Formula; Space group; Case; Functional; Result
trigonal NaLi₂IrH₆; P3̄m1; -; HSE06; volume 11.6 Å³/atom
MgCd2Zn3S6; P3m1; +2% biaxial strain in the (11-20) plane, other dimensions held; PET-OMAD-S+D3(BJ) (machine-learned potential); "energy relative to the unstrained cell 8.189 meV/atom; mean in-plane stress, positive in tension 3.015 GPa"
rhombohedral AgIn₄I₅; R3̄m; -; PBEsol0; bulk modulus 21 GPa
triclinic La₃CrReO₉; P1̄; -; PBE+U; largest spin moment on one atom 2.830 μB
SnGeO4; Cmmm; +1.2% biaxial strain in the (100) plane; evGW0@PBEsol; calculated smallest direct gap 2.839 eV
Gd2Mn2O7; C2/m; -; PET-OMat-S (machine-learned potential); volume 15.2 Å³/atom
scheelite-type NaO₄I; -; -; HSE06@PBE; calculated smallest direct gap 3.974 eV
trigonal TiSnPtS₆; P3̄1c; -; r2SCAN+rVV10; "density 4.847 g/cm³; mean distance to the nearest neighbour 2.423 Å; lattice constant a 6.126 Å; lattice constant c 11.68 Å; mean distance from the Ti site to its 6 nearest neighbours 2.458 Å"